{"compound": "hydroxylated monoclinic HfO₂(-111) surface (2.3 terminal OH/nm², 2.3 bridging OH/nm²)", "system": "surface Hf atom (bonded to 6 O, and to F of the adsorbate; 1.7 Å below the adsorbate-free surface's top heavy atom; Hf-O 1.96 to 2.56 Å, Hf-adsorbate F 2.33 Å) beside reacted NF3 (split into FN (on O) and 2 × F (on Hf)), adsorbed at an areal density of 0.76/nm²", "method": "HSE06 ΔSCF on r2SCAN+rVV10 geometries", "remark": "its lab check passed, but had no case like this; other products may be lower; less sure for a transition metal in a compound", "E_B(Hf 4f7/2) − E_B(substrate Hf 4f7/2) [eV]": 0.58}